According to DFT-r2SCAN, quadruple perovskite Cu₃CdFe₄O₁₂ has a density of 6.30 g/cm³, an energy above competing phases of 18 meV/atom, a cohesive energy of 4.49 eV/atom and a states at Fermi level of 0.14 per eV per atom. According to DFT-r2SCAN, orthorhombic Ga₂CrReO₈ (Cmmm, #65) (remark: the magnetic order is undecided) has a net magnetic moment of 0.0 μB per atom. According to rev-vdW-DF2, monoclinic HSBr (P2₁, #4) has a formation energy of 0.0 eV per atom. At the DFT-r2SCAN level, tetragonal BaCd₂Bi₂ (I4/mmm, #139) shows a formation energy of -0.5 eV per atom. At the DFT-HSE06 level, tetragonal CsReCl₄ (P4/mmm, #123) shows a calculated band gap of 2.8 eV. According to DFT-r2SCAN, trigonal Li₇NiN₂ (P3m1, #156) has a largest atomic moment of 0.67 μB and a size of the spin polarisation at Fermi level of 88 %. According to DFT-r2SCAN, Ba2MgSi2O7 (P-421m) has a density of 4.24 g/cm³, an energy above competing phases of -18 meV/atom and a cohesive energy of 6.14 eV/atom. Measurements on Ba2MgSi2O7 (phase not stated) find a density of 4.26 g/cm³ (Eu-doped). At the r²SCAN+U level, BaLa2Cr2TiO9 (P-3m1) shows a density of 6.55 g/cm³ and an energy above competing phases of 34 meV/atom. At the DFT-r2SCAN level, tetragonal double perovskite strontium zinc tungstate shows a formation energy of -2.7 eV per atom. At the DFT-r2SCAN level, Co4N (Pm-3m) shows a volume of 10 Å³ per atom. According to DFT-HSE06, Rb2AgVSe4 (I-42m) has a calculated least direct gap of 1.84 eV. According to DFT-PBE, monoclinic Si₂O₃I₂ (Cm, #8) has a net magnetic moment of 0.0 μB per atom. According to DFT-r2SCAN, triclinic Li₃(CN₂)(N₃) (P-1, #2) has a formation energy of -0.5 eV per atom. At the DFT-PBE level, monoclinic Cs₂PbSe₂ (C2/c, #15) shows a density of 4.65 g/cm³, an energy above competing phases of -34 meV/atom and a cohesive energy of 2.83 eV/atom. According to DFT-r2SCAN, RbSrNb2O6 (P4/mmm) has a density of 5.75 g/cm³, an energy above competing phases of -16 meV/atom, a cohesive energy of 6.19 eV/atom and a states at Fermi level of 0.18 per eV per atom. At the r²SCAN+rVV10 level, monoclinic tin hypothiodiphosphate (Sn₂P₂S₆) (P2₁/c, #14) shows a formation energy of -0.4 eV per atom.